crystal, system, theory, remark, E_ads of the molecule (negative = bound) [eV]
a-HfO2 (6.7 OH/nm²), "tetrakis(dimethylamido)hafnium adsorbed on a full inhibitor layer of trichloro(propyl)silane (bound by Si(nPr)Cl3 + H* → SiC3H7Cl2* + HCl; 2.5 per nm²), 1.19 nm² supercell", HSE06-D3(BJ)//r2SCAN+rVV10, not checked against measurements; one patch of a glass that a learned potential made, -0.94
a-SiO2 (4.1 OH/nm²), "WCl5 adsorbed on a full inhibitor layer of (dimethylamino)trimethylsilane (bound by SiMe3(NMe2) + H* → SiC3H9* + C2H7N; 2.8 per nm²), 1.45 nm² supercell", optB88-vdW//r2SCAN+rVV10, not checked against measurements; one patch of a glass that a learned potential made; the slab has a lower form, -0.73
NH-terminated TiN(111) (a full NH monolayer on the sites of the next N layer), "H2 adsorbed, 0.93 nm² supercell", r2SCAN+rVV10, not checked against measurements, -0.06
"Si(100)-2×1:H, with a single H on every dimer atom", "tricarbonyl(trimethylenemethane)ruthenium adsorbed on a full inhibitor layer of butylphosphonic acid (bound by BuPO3H2 + H* → PC4H10O3* + H2; 5.1 per nm²), less one molecule per cell,, 1.18 nm² supercell", optB88-vdW//r2SCAN+rVV10, not checked against measurements, -0.79
a-TiO2 (4.1 OH/nm²), "tricarbonyl(cycloheptatriene)molybdenum adsorbed, 1.46 nm² supercell", optB88-vdW//r2SCAN+rVV10, not checked against measurements; one patch of a glass that a learned potential made, -1.19
"amorphous Si3N4 film surface with NH2 and NH site densities of 4.3 and 4.3 nm⁻², respectively", "HfCl4 adsorbed on a full inhibitor layer of pivalic acid (bound by tBuCOOH + NH2* → C5H9O2* + NH3; 3.4 per nm²), less one molecule per cell,, 1.16 nm² supercell", r2SCAN+rVV10, not checked against measurements; one patch of a glass that a learned potential made; the slab has a lower form, -1.39
"OH-terminated wz-CoO(0001), 5.7 bridge-bonded OH per nm², a model for cobalt's native oxide", "tricarbonyl(trimethylenemethane)ruthenium adsorbed on a full inhibitor layer of acetylacetone (enol) (bound by Hacac + OH* → C5H7O2* + H2O; 2.8 per nm²), 1.40 nm² supercell", optB88-vdW//r2SCAN+rVV10, not checked against measurements; this method nearly closes the oxide's gap, -0.75
a-Al2O3 (7.2 OH/nm²), "tricarbonyl(cycloheptatriene)molybdenum adsorbed on a full inhibitor layer of butylphosphonic acid (bound by BuPO3H2 + OH* → PC4H10O3* + H2O; 5.4 per nm²), less one molecule per cell,, 1.11 nm² supercell", rev-vdW-DF2//r2SCAN+rVV10, not checked against measurements; one patch of a glass that a learned potential made; the reference layer relaxed to a lower form; the slab has a lower form, -0.68
bare (110) face of molybdenum, "diethylzinc adsorbed on a full inhibitor layer of aniline (bound by aniline → C6H6N* + ½ H2; 2.6 per nm²), 1.54 nm² supercell", optB88-vdW//r2SCAN+rVV10, not checked against measurements; its electronic state is in doubt, -0.70
"monoclinic ZrO2(-111), hydroxylated (4.5 bridging OH per nm²)", "MoO2Cl2 adsorbed on a full inhibitor layer of butanal (bound by butanal + H* → C4H9O*; 3.0 per nm²), less one molecule per cell,, 1.33 nm² supercell", HSE06-D3(BJ)//r2SCAN+rVV10, not checked against measurements, -2.51
bare (110) face of tungsten, "dichlorobis(cyclopentadienyl)hafnium adsorbed on a full inhibitor layer of aniline (bound by aniline → C6H6N* + ½ H2; 2.0 per nm²), 1.48 nm² supercell", r2SCAN+rVV10, not checked against measurements, -1.04
bare (0001) face of cobalt, "MoO2Cl2 adsorbed on a full inhibitor layer of butanethiol (bound by BuSH → C4H9S* + ½ H2; 6.1 per nm²), less one molecule per cell,, 1.47 nm² supercell", optB88-vdW//r2SCAN+rVV10, not checked against measurements, -1.83